DFT results

Within r2SCAN+rVV10 with HSE06 band edges, Si_Al in cubic ordered In0.75Al0.25As in P-43m (atomically ordered alloy) (remark: this method missed its lab check) is found to have a most positive stable charge state of 1 e and a lower limit of the stable charge states of 0.00 e. Al_Hf in hafnon (HfSiO4) was studied in HSE06 hybrid DFT (remark: not checked against measurements), where its most positive stable charge state equals 1 e and its lower limit of the stable charge states equals -1 e.